According to DFT-HSE06, near-interfacial V_In defect containing 3 added H atoms, a-HfO2 on a-In3GaZn2O8 (in the amorphous In3GaZn2O8, 3.2 Å away from interface 1) (remark: one site in one model) has a net spin polarization N↑ − N↓ in charge state 0 of 0.00 Bohr magnetons.
At the DFT-HSE06 level, Na adatom on free-standing monolayer h-BN (remark: such sites, shapes and spins missed their lab check) shows a total spin magnetization for charge state +1 of 0.0 Bohr magnetons, a minimum Na–N distance for defect charge +1 of 2.65 Å, a Na Bader charge, charge state +1 of 0.94 e and a total spin magnetization for charge state 0 of 1 Bohr magnetons.
At the DFT-HSE06 level, Zn-site Sn with added H close to the a-Al2O3/a-InGaZn4O7 interface (in the amorphous InGaZn4O7, 0.3 Å away from interface 1) (remark: one site in one model; its depth differs with its charge) shows a net spin polarization N↑ − N↓ in charge state +3 of 0.00 Bohr magnetons.
At the DFT-HSE06 level, interstitial hydrogen near the interface between amorphous HfO2 and the underlying amorphous Al2O3 (on the a-Al2O3 side, 1.9 Å from interface 2, bonds: 1 O at charge +1, 2 Hf at charge -1) (remark: one site in one model; its depth differs with its charge) shows a net spin polarization N↑ − N↓ in charge state -1 of 0.00 Bohr magnetons, a d_min of the H atom (bond to Hf, q = -1) of 1.975 Å and an IAO charge of the H atom, charge state -1 of -0.30 e.
At the DFT-HSE06 level, C on Se's site beside a vacancy of Se in the same plane in free-standing monolayer 2H-WSe2 (remark: such sites, shapes and spins missed their lab check) shows a total spin magnetization for charge state -1 of 1 Bohr magnetons, a minimum C–W distance for defect charge -1 of 2.01 Å, a C Bader charge, charge state -1 of -1.14 e, a total spin magnetization for charge state -2 of 0.0 Bohr magnetons, a minimum C–W distance for defect charge -2 of 1.96 Å and a C Bader charge, charge state -2 of -1.20 e.
At the DFT-HSE06 level, an O vacancy near the interface of SiO2 on a Si0.75Ge0.25(001) layer strained to the Si lattice (site in the amorphous SiO2 film, 2.1 Å off interface 2, CN = 2 (Si)) (remark: one site in one model) shows a net spin polarization N↑ − N↓ in charge state 0 of 0.00 Bohr magnetons and a d_min(Si–Si) across the vacancy, q = 0 of 2.56 Å.
At the rev-vdW-DF2 on r2SCAN+rVV10 geometries level, a single boron atom on a perfect, unsupported hexagonal SiO2 double layer (translocation transition state) shows a total magnetic moment of 1 Bohr magnetons.
According to DFT-HSE06, interstitial oxygen near the interface between amorphous Al2O3 and the underlying amorphous InGaZnO4 (5.3 Å into the amorphous InGaZnO4 from interface 2, bonded to 1 Ga + 1 O + 1 Zn at charge +2, bonded to 1 Ga + 2 In at charge -2) (remark: one site in one model; its depth differs with its charge) has a net spin polarization N↑ − N↓ in charge state -2 of 0.00 Bohr magnetons, a d_min of the O atom (bond to Ga, q = -2) of 1.875 Å and an IAO charge of the O atom, charge state -2 of -0.83 e.
According to DFT-HSE06, fluorine adatom on free-standing single-layer 1T-PtS2 (remark: such sites, shapes and spins missed their lab check) has a total spin magnetization for charge state +1 of 0.0 Bohr magnetons, a minimum F–S distance for defect charge +1 of 1.58 Å, a height of the F atom above the outermost atomic plane (q = +1) of 1.41 Å, a F Bader charge, charge state +1 of -0.67 e, a total spin magnetization for charge state 0 of 1 Bohr magnetons and a minimum F–S distance for defect charge 0 of 1.65 Å.
At the DFT-HSE06 level, Fe_W+V_S defect complex in free-standing 2H-WS2 single layer (remark: may be a broken-symmetry spin state; such sites, shapes and spins missed their lab check) shows a total spin magnetization for charge state +1 of 1 Bohr magnetons and a total spin magnetization for charge state 0 of 2 Bohr magnetons.
At the DFT-HSE06 level, the C interstitial near the SiO2/4H-SiC(11-20) interface (6.4 Å into the 4H-SiC from interface 1, bonded to 1 C + 2 Si at charge +2, bonded to 1 C + 3 Si at charge -2) (remark: one site in one model) shows a net spin polarization N↑ − N↓ in charge state 0 of 2 Bohr magnetons, a minimum bond length at the C atom (C–C bond), charge state 0 of 1.369 Å, an IAO charge of the C atom, charge state 0 of -0.64 e and a max. Hirshfeld spin per atom (C, q = 0) of 0.56 Bohr magnetons.
At the r2SCAN+rVV10 level, free-standing graphene with a single C vacancy (in a periodic sheet of 71 atoms) shows a total magnetic moment of 2 Bohr magnetons, a radius of the widest straight channel through the sheet (to the nuclei) of 1.40 Å, an out-of-plane buckling of 0.00 Å and a largest displacement of an atom as the defect relaxes of 0.20 Å.
According to r2SCAN+rVV10, a single helium atom on a perfect, unsupported hexagonal SiO2 double layer (in its well within the opening) has a total magnetic moment of 0.00 Bohr magnetons.
At the DFT-HSE06 level, chlorine substituting for sulfur in a free-standing black-phosphorus-like puckered GeS monolayer (remark: the same atoms are lower as another defect; such sites, shapes and spins missed their lab check) shows a total spin magnetization for charge state +1 of 0.0 Bohr magnetons, a minimum Cl–Ge distance for defect charge +1 of 2.60 Å, a Cl Bader charge, charge state +1 of -0.62 e, a total spin magnetization for charge state 0 of 1 Bohr magnetons, a minimum Cl–Ge distance for defect charge 0 of 2.28 Å and a Cl Bader charge, charge state 0 of -0.64 e.
At the DFT-HSE06 level, an O vacancy near the interface of amorphous ZrO2 on amorphous Al2O3 (0.1 Å into the amorphous Al2O3 from interface 1, at a site bonded to 1 Al + 2 Zr) (remark: one site in one model; the defect moves or rebonds away from this site) shows a net spin polarization N↑ − N↓ in charge state +1 of 1 Bohr magnetons, a d_min(Zr–Zr) across the vacancy, q = +1 of 3.24 Å and a max. Hirshfeld spin per atom (Zr, q = +1) of 0.55 Bohr magnetons.
At the DFT-HSE06 level, an O vacancy near the interface of Hf0.5Zr0.5O2/SiO2 on Si(001) (0.1 Å into the amorphous SiO2 from interface 1, the upper (001) face of Si against SiO2, at a site bonded to 2 Si) (remark: one site in one model) shows a net spin polarization N↑ − N↓ in charge state 0 of 0.00 Bohr magnetons and a d_min(Si–Si) across the vacancy, q = 0 of 2.49 Å.
At the HSE06-D3(BJ) on r2SCAN+rVV10 geometries level, one Cl atom on free-standing monolayer h-BN with a divacancy (translocation transition state) (remark: bonds of the sheet break open) shows a total magnetic moment of 1 Bohr magnetons and a calculated Γ-point band gap (70-atom sheet supercell) of 1.05 eV.
At the DFT-HSE06 level, interstitial hydrogen near the interface between amorphous Al2O3 and the underlying amorphous SiO2 (on the a-SiO2 side, 0.3 Å from interface 2, bonds: 1 O at charge +1, 1 Al at charge -1) (remark: one site in one model) shows a net spin polarization N↑ − N↓ in charge state -1 of 0.00 Bohr magnetons, a d_min of the H atom (bond to Al, q = -1) of 1.625 Å and an IAO charge of the H atom, charge state -1 of -0.28 e.
According to HSE06+D3(BJ), an O vacancy with added 2 H near the interface of amorphous HfO2 on monolayer WSe2 (in the amorphous HfO2, 2.0 Å away from interface 1) (remark: one site in one model) has a net spin polarization N↑ − N↓ in charge state +2 of 0.00 Bohr magnetons.
At the DFT-HSE06 level, an N dangling bond (backed by three Ga) with added H near the interface of Al2SiO5 on GaN(0001) (distance from interface 2 1.2 Å, within GaN, (000-1) N-face in contact with Al2SiO5) (remark: one site in one model) shows a net spin polarization N↑ − N↓ in charge state +1 of 1 Bohr magnetons and a max. Hirshfeld spin per atom (N, q = +1) of 0.73 Bohr magnetons.
At the DFT-HSE06 level, an N vacancy near the interface of Si4O5N2 on Si(001) (1.0 Å into the amorphous Si4O5N2 from interface 2, at a site bonded to 3 Si) (remark: one site in one model; the defect moves or rebonds away from this site) shows a net spin polarization N↑ − N↓ in charge state -1 of 0.00 Bohr magnetons and a d_min(Si–Si) across the vacancy, q = -1 of 2.90 Å.
According to DFT-HSE06, a Ge3≡Ge• dangling bond near the HfO2/Ge(001) interface (0.6 Å inside the Ge from interface 2, where its bottom (001) surface meets HfO2) (remark: one site in one model) has a net spin polarization N↑ − N↓ in charge state 0 of 1 Bohr magnetons, a minimum bond length at the Ge atom (Ge–Ge bond), charge state 0 of 2.447 Å, an IAO charge of the Ge atom, charge state 0 of 0.00 e and a max. Hirshfeld spin per atom (Ge, q = 0) of 0.51 Bohr magnetons.
According to DFT-HSE06, H_i near the m-HfO2(001)/a-SiO2 interface (on the a-SiO2 side, 6.3 Å from interface 1, bonds: 1 O at charge +1, 1 Si at charge -1) (remark: one site in one model) has a net spin polarization N↑ − N↓ in charge state 0 of 1 Bohr magnetons, an IAO charge of the H atom, charge state 0 of 0.01 e and a max. Hirshfeld spin per atom (H, q = 0) of 0.84 Bohr magnetons.
According to DFT-HSE06, H interstitial near the SiO2–Si(001) interface (Δz = 7.1 Å into Si from interface 1, 2 Si bonded in the +1 state, 1 Si in the -1 state) (remark: one site in one model; its depth differs with its charge) has a net spin polarization N↑ − N↓ in charge state -1 of 0.00 Bohr magnetons, a d_min of the H atom (bond to Si, q = -1) of 1.692 Å and an IAO charge of the H atom, charge state -1 of -0.24 e.
At the r2SCAN+rVV10 level, one Xe atom + pristine monolayer graphene (free-standing) (translocation transition state) (remark: bonds of the sheet break open; the spin state depends on the k-mesh) shows a total magnetic moment of 0.00 Bohr magnetons, a size of the largest atomic moment that opposes the main one (in its PAW sphere) of 0.23 μB and a size of the largest atomic moment (in its PAW sphere) of 0.36 μB.
At the DFT-HSE06 level, In-site Al with added H close to the a-HfO2/a-In2O3 interface (in the amorphous In2O3, 3.0 Å away from interface 1) (remark: one site in one model) shows a net spin polarization N↑ − N↓ in charge state +3 of 0.00 Bohr magnetons.
At the DFT-HSE06 level, nickel adatom on free-standing single-layer 1T-HfSe2 (remark: such sites, shapes and spins missed their lab check) shows a total spin magnetization for charge state +2 of 2 Bohr magnetons, a minimum Ni–Se distance for defect charge +2 of 2.35 Å, a height of the Ni atom above the outermost atomic plane (q = +2) of 0.99 Å, a Ni Bader charge, charge state +2 of 0.73 e, a total spin magnetization for charge state +1 of 1 Bohr magnetons and a minimum Ni–Se distance for defect charge +1 of 2.32 Å.
According to DFT-HSE06, the oxygen vacancy with added hydrogen and fluorine near the interface between amorphous SiO2 and amorphous InGaZnO4 (model 2) (in the amorphous SiO2, 1.7 Å away from interface 1) (remark: one site in one model; the defect moves or rebonds away from this site) has a net spin polarization N↑ − N↓ in charge state +2 of 0.00 Bohr magnetons.
According to DFT-HSE06, palladium adatom on free-standing single-layer 1T-HfS2 (remark: such sites, shapes and spins missed their lab check) has a total spin magnetization for charge state +2 of 2 Bohr magnetons, a minimum Pd–S distance for defect charge +2 of 2.37 Å, a height of the Pd atom above the outermost atomic plane (q = +2) of 1.20 Å, a Pd Bader charge, charge state +2 of 0.53 e, a total spin magnetization for charge state +1 of 1 Bohr magnetons and a minimum Pd–S distance for defect charge +1 of 2.38 Å.
According to DFT-HSE06, interstitial H near the interface of amorphous HfO2 on amorphous InGaZnO4 (1.0 Å into the amorphous InGaZnO4 from interface 2, bonded to 1 O at charge +1, bonded to 1 Hf + 1 In at charge -1) (remark: one site in one model) has a net spin polarization N↑ − N↓ in charge state -1 of 0.00 Bohr magnetons, a d_min of the H atom (bond to In, q = -1) of 1.794 Å and an IAO charge of the H atom, charge state -1 of -0.23 e.
At the DFT-HSE06 level, nitrogen vacancy near the interface of silicon (001) with Si3N4 (site in the amorphous Si3N4 film, 3.7 Å off interface 1, CN = 3 (Si)) (remark: one site in one model) shows a net spin polarization N↑ − N↓ in charge state -1 of 0.00 Bohr magnetons and a d_min(Si–Si) across the vacancy, q = -1 of 2.37 Å.
At the RPBE-D3(0) on r2SCAN+rVV10 geometries level, one Cl atom on unsupported defective graphene (single C vacancy) (in its as-landed position) shows a total magnetic moment of 0.02 Bohr magnetons.